an In dangling bond (backed by two As and one O) with added OH near the interface of HfO2 on In-terminated InAs(001), 0.2 Å into the InAs from interface 1, the upper cation-terminated (001) face of InAs against HfO2 | r2SCAN (remark: one site in one model; the site was built around H, so may be tight; a lower structure may be missing; the passivant also bonds to other atoms; a nearby site is lower; a lower state of another sort isn't counted; not checked against measurements) | passivation reaction energy (negative if exothermic) exchanging atoms with O2 molecules and H2 molecules (Fermi level at mid-gap of InAs): -2.84 eV | passivation reaction energy (negative if exothermic) from H2O, releasing 1/2 H2 (Fermi level at mid-gap of InAs): -0.36 eV
As dangling bond (backed by one As, one Ga and one In) with added OH near the interface of Al2O3 on As-terminated In0.5Ga0.5As(001), 0.9 Å into the In0.5Ga0.5As from interface 1, the upper As-terminated (001) face of In0.5Ga0.5As against Al2O3 | r2SCAN (remark: one site in one model; the site was built around H, so may be tight; a lower structure may be missing; the passivant doesn't stay bonded at the defect; the defect moves or rebonds away from this site; not checked against measurements) | passivation reaction energy (negative if exothermic) exchanging atoms with O2 molecules and H2 molecules (Fermi level at mid-gap of In0.5Ga0.5As): -3.49 eV | passivation reaction energy (negative if exothermic) from H2O, releasing 1/2 H2 (Fermi level at mid-gap of In0.5Ga0.5As): -1.00 eV
Si(001)/Si4O5N2 system, Si dangling bond (backed by three Si, a centre of the Pb family) with added OH near the interface, 0.9 Å into the Si from interface 1 | HISS (remark: one site in one model; the site was built around H, so may be tight; a lower structure may be missing; not checked against measurements) | passivation reaction energy (negative if exothermic) exchanging atoms with O2 molecules and H2 molecules (Fermi level at mid-gap of Si): -3.61 eV | passivation reaction energy (negative if exothermic) from H2O, releasing 1/2 H2 (Fermi level at mid-gap of Si): -0.85 eV
a Ge dangling bond (backed by two Ge and one O) with added OH near the interface of Al2O3 on Ge(001), 0.8 Å into the Ge from interface 1, the upper (001) face of Ge against Al2O3 | r2SCAN (remark: one site in one model; the site was built around H, so may be tight; a lower structure may be missing; the passivant also bonds to other atoms; not checked against measurements) | passivation reaction energy (negative if exothermic) exchanging atoms with O2 molecules and H2 molecules (Fermi level at mid-gap of Ge): -3.51 eV | passivation reaction energy (negative if exothermic) from H2O, releasing 1/2 H2 (Fermi level at mid-gap of Ge): -1.03 eV